Relaxed structures from a DFT study of atomic Mo adsorbed on Si-terminated Mo3Si(110) precovered with 5.9 Si per nm²

They can include metastable forms and reference structures, such as a clean host or a free molecule. Learned potentials proposed many of the starting structures, and made any amorphous part.

A slab (Mo49Si32), relaxed in rev-vdW-DF2 with the first 32 atoms held:
81
Lattice="11.9807 0 0 -3.9936 11.2955 0 0 0 22.5" pbc="T T F"
Si 5.99 0 6
Si 9.984 1.412 6
Si 1.997 2.824 6
Si 5.99 4.236 6
Si -1.997 5.648 6
Si 1.997 7.06 6
Si 5.99 8.472 6
Si -1.997 9.884 6
Mo 0.499 0.706 6.865
Mo 3.494 0.706 6.865
Mo -0.499 3.53 6.865
Mo 8.486 3.53 6.865
Mo 4.493 6.354 6.865
Mo 7.488 6.354 6.865
Mo 0.499 9.178 6.865
Mo 3.494 9.178 6.865
Mo 7.987 0.706 7.729
Mo 5.99 2.118 7.729
Mo 3.994 3.53 7.729
Mo 1.997 4.942 7.729
Mo 0 6.354 7.729
Mo -1.997 7.766 7.729
Mo 7.987 9.178 7.729
Mo 5.99 10.589 7.729
Mo 1.498 2.118 8.594
Mo 10.483 2.118 8.594
Mo 6.489 4.942 8.594
Mo 9.485 4.942 8.594
Mo 2.496 7.766 8.594
Mo 5.491 7.766 8.594
Mo -1.498 10.589 8.594
Mo 1.498 10.589 8.594
Si 7.984 7.055 9.427
Si 0.003 8.476 9.427
Si -0.001 0.009 9.452
Si 3.995 1.396 9.451
Si 7.986 2.84 9.451
Si 0.001 4.227 9.453
Si 4.002 5.656 9.457
Si 3.986 9.875 9.457
Mo 6.519 0.748 10.303
Mo 9.432 0.662 10.314
Mo 5.462 3.488 10.304
Mo 2.549 3.574 10.314
Mo 1.464 6.31 10.298
Mo -1.47 6.396 10.303
Mo -2.523 9.136 10.303
Mo 6.523 9.221 10.299
Mo 2.001 0.724 11.137
Mo 0 2.118 11.141
Mo 9.98 3.512 11.137
Mo 6.002 6.368 11.148
Mo 3.994 7.766 11.135
Mo 1.986 9.163 11.148
Mo 8.002 4.961 11.173
Mo -0.014 10.571 11.173
Mo 4.456 2.057 12.092
Mo 7.525 2.179 12.091
Mo 0.522 4.85 12.079
Mo 3.541 5.046 12.106
Mo 8.462 7.679 12.117
Mo -0.474 7.852 12.117
Mo 4.445 10.485 12.107
Mo 7.465 10.681 12.08
Si 6.071 0.098 12.75
Si 9.882 1.318 12.782
Si 2.098 2.918 12.782
Si 5.91 4.138 12.751
Si -1.815 5.646 12.777
Si 1.952 6.979 12.779
Si 6.036 8.552 12.779
Si -2.178 9.885 12.777
Si 3.311 0.439 13.634
Si 0.796 0.936 13.625
Si -0.795 3.3 13.624
Si 8.669 3.798 13.634
Si 7.449 5.996 13.715
Si 4.961 6.485 13.669
Si 3.023 9.046 13.67
Si 0.535 9.536 13.716
Mo -1.994 7.766 14.079

A slab (Mo49Si32), relaxed in rev-vdW-DF2 with the first 32 atoms held:
81
Lattice="11.9807 0 0 -3.9936 11.2955 0 0 0 22.5" pbc="T T F"
Si 5.99 0 6
Si 9.984 1.412 6
Si 1.997 2.824 6
Si 5.99 4.236 6
Si -1.997 5.648 6
Si 1.997 7.06 6
Si 5.99 8.472 6
Si -1.997 9.884 6
Mo 0.499 0.706 6.865
Mo 3.494 0.706 6.865
Mo -0.499 3.53 6.865
Mo 8.486 3.53 6.865
Mo 4.493 6.354 6.865
Mo 7.488 6.354 6.865
Mo 0.499 9.178 6.865
Mo 3.494 9.178 6.865
Mo 7.987 0.706 7.729
Mo 5.99 2.118 7.729
Mo 3.994 3.53 7.729
Mo 1.997 4.942 7.729
Mo 0 6.354 7.729
Mo -1.997 7.766 7.729
Mo 7.987 9.178 7.729
Mo 5.99 10.589 7.729
Mo 1.498 2.118 8.594
Mo 10.483 2.118 8.594
Mo 6.489 4.942 8.594
Mo 9.485 4.942 8.594
Mo 2.496 7.766 8.594
Mo 5.491 7.766 8.594
Mo -1.498 10.589 8.594
Mo 1.498 10.589 8.594
Si 0.003 0.005 9.427
Si 3.991 9.878 9.426
Si 3.986 1.404 9.457
Si 7.987 2.833 9.453
Si 0.001 4.22 9.451
Si 3.992 5.664 9.452
Si 7.988 7.05 9.453
Si 0.008 8.48 9.457
Mo 6.523 0.75 10.298
Mo 9.457 0.663 10.303
Mo 5.439 3.486 10.314
Mo 2.526 3.572 10.303
Mo 1.468 6.312 10.303
Mo -1.444 6.398 10.315
Mo -2.529 9.134 10.299
Mo 6.518 9.22 10.303
Mo 1.986 0.691 11.149
Mo 9.988 3.547 11.138
Mo 7.987 4.942 11.142
Mo 5.987 6.336 11.138
Mo 2.008 9.192 11.148
Mo 0 10.589 11.135
Mo -0.014 2.099 11.173
Mo 4.008 7.785 11.174
Mo 4.445 2.013 12.106
Mo 7.465 2.209 12.08
Mo 0.463 4.88 12.091
Mo 3.532 5.002 12.092
Mo 8.51 7.673 12.08
Mo -0.45 7.87 12.108
Mo 4.467 10.503 12.116
Mo 7.511 10.675 12.118
Si 1.918 6.961 12.75
Si 6.035 0.08 12.778
Si 9.803 1.413 12.778
Si 2.077 2.921 12.75
Si 5.889 4.141 12.781
Si -1.894 5.741 12.781
Si 6.173 8.47 12.777
Si -2.042 9.803 12.778
Si -0.681 3.261 13.635
Si 8.783 3.759 13.625
Si 7.19 6.124 13.625
Si 4.676 6.62 13.634
Si 3.027 0.573 13.671
Si 0.541 1.062 13.715
Si 3.461 8.819 13.717
Si 0.973 9.308 13.674
Mo 5.983 10.587 14.08

A slab (Mo49Si32), relaxed in rev-vdW-DF2 with the first 32 atoms held:
81
Lattice="11.9807 0 0 -3.9936 11.2955 0 0 0 22.5" pbc="T T F"
Si 5.99 0 6
Si 9.984 1.412 6
Si 1.997 2.824 6
Si 5.99 4.236 6
Si -1.997 5.648 6
Si 1.997 7.06 6
Si 5.99 8.472 6
Si -1.997 9.884 6
Mo 0.499 0.706 6.865
Mo 3.494 0.706 6.865
Mo -0.499 3.53 6.865
Mo 8.486 3.53 6.865
Mo 4.493 6.354 6.865
Mo 7.488 6.354 6.865
Mo 0.499 9.178 6.865
Mo 3.494 9.178 6.865
Mo 7.987 0.706 7.729
Mo 5.99 2.118 7.729
Mo 3.994 3.53 7.729
Mo 1.997 4.942 7.729
Mo 0 6.354 7.729
Mo -1.997 7.766 7.729
Mo 7.987 9.178 7.729
Mo 5.99 10.589 7.729
Mo 1.498 2.118 8.594
Mo 10.483 2.118 8.594
Mo 6.489 4.942 8.594
Mo 9.485 4.942 8.594
Mo 2.496 7.766 8.594
Mo 5.491 7.766 8.594
Mo -1.498 10.589 8.594
Mo 1.498 10.589 8.594
Si 0.01 0.003 9.44
Si 7.992 2.839 9.445
Si 4.004 1.401 9.454
Si -0.004 4.217 9.45
Si 4.005 5.66 9.456
Si 7.972 7.064 9.452
Si 0.006 8.478 9.451
Si 3.998 9.879 9.458
Mo 9.463 0.666 10.313
Mo 6.523 0.762 10.285
Mo 5.455 3.473 10.315
Mo 2.567 3.566 10.294
Mo 1.464 6.298 10.287
Mo -1.472 6.406 10.296
Mo -2.526 9.142 10.311
Mo 6.532 9.245 10.315
Mo 2.001 0.714 11.107
Mo -0.02 2.107 11.137
Mo 9.973 3.53 11.141
Mo 7.979 4.95 11.136
Mo 2.002 9.183 11.141
Mo 5.985 6.353 11.159
Mo 3.993 7.771 11.157
Mo -0.014 10.584 11.164
Mo 7.512 2.188 12.081
Mo 0.373 4.934 12.061
Mo 3.563 4.987 12.128
Mo 8.44 7.709 12.081
Mo -0.466 7.82 12.08
Mo 4.474 10.54 12.101
Mo 7.572 10.728 12.116
Mo 4.348 1.961 12.261
Si 6.106 0.082 12.728
Si 1.873 3.073 12.67
Si 1.924 6.915 12.735
Si 9.894 1.333 12.792
Si 5.902 4.088 12.77
Si -1.986 5.757 12.775
Si 6.102 8.613 12.754
Si -2.096 9.768 12.791
Si -0.685 3.168 13.612
Si 8.555 3.903 13.63
Si 7.216 6.115 13.629
Si 3.413 8.84 13.65
Si 0.969 9.187 13.647
Si 0.936 1.027 13.684
Si 4.713 6.653 13.654
Si -0.431 11.202 13.787
Mo 3.277 2.215 14.342

A slab (Mo49Si32), relaxed in rev-vdW-DF2 with the first 32 atoms held:
81
Lattice="11.9807 0 0 -3.9936 11.2955 0 0 0 22.5" pbc="T T F"
Si 5.99 0 6
Si 9.984 1.412 6
Si 1.997 2.824 6
Si 5.99 4.236 6
Si -1.997 5.648 6
Si 1.997 7.06 6
Si 5.99 8.472 6
Si -1.997 9.884 6
Mo 0.499 0.706 6.865
Mo 3.494 0.706 6.865
Mo -0.499 3.53 6.865
Mo 8.486 3.53 6.865
Mo 4.493 6.354 6.865
Mo 7.488 6.354 6.865
Mo 0.499 9.178 6.865
Mo 3.494 9.178 6.865
Mo 7.987 0.706 7.729
Mo 5.99 2.118 7.729
Mo 3.994 3.53 7.729
Mo 1.997 4.942 7.729
Mo 0 6.354 7.729
Mo -1.997 7.766 7.729
Mo 7.987 9.178 7.729
Mo 5.99 10.589 7.729
Mo 1.498 2.118 8.594
Mo 10.483 2.118 8.594
Mo 6.489 4.942 8.594
Mo 9.485 4.942 8.594
Mo 2.496 7.766 8.594
Mo 5.491 7.766 8.594
Mo -1.498 10.589 8.594
Mo 1.498 10.589 8.594
Si 3.991 1.413 9.442
Si 7.99 2.823 9.442
Si -0.003 0.013 9.452
Si 0.003 4.223 9.452
Si 4.008 5.635 9.459
Si 7.956 7.043 9.468
Si 0.031 8.488 9.468
Si 3.979 9.896 9.459
Mo 9.447 0.631 10.331
Mo 6.54 0.741 10.3
Mo 5.441 3.495 10.301
Mo 2.533 3.605 10.33
Mo 1.48 6.319 10.311
Mo -1.459 6.406 10.276
Mo -2.535 9.126 10.276
Mo 6.506 9.213 10.311
Mo 3.994 7.766 11.029
Mo 2.001 0.708 11.132
Mo 9.98 3.529 11.132
Mo 0 2.118 11.165
Mo 7.979 4.942 11.152
Mo 0.008 10.589 11.152
Mo 5.976 6.36 11.269
Mo 2.012 9.171 11.269
Mo 4.412 2.045 12.06
Mo 7.568 2.191 12.059
Mo 0.478 4.844 12.083
Mo 8.47 7.693 12.078
Mo -0.483 7.84 12.077
Mo 7.508 10.688 12.082
Mo 3.583 5.075 12.183
Mo 4.404 10.457 12.184
Si -1.862 5.751 12.716
Si -2.132 9.782 12.716
Si 6.057 0.239 12.76
Si 9.89 1.287 12.781
Si 2.091 2.95 12.779
Si 5.923 3.997 12.761
Si 1.795 6.927 12.809
Si 6.19 8.604 12.809
Mo 3.993 7.765 13.515
Si 3.26 0.447 13.621
Si 0.811 0.92 13.641
Si -0.813 3.315 13.642
Si 8.72 3.788 13.62
Si 7.648 5.977 13.668
Si 0.34 9.555 13.667
Si 5.283 5.804 14.127
Si 2.705 9.728 14.126
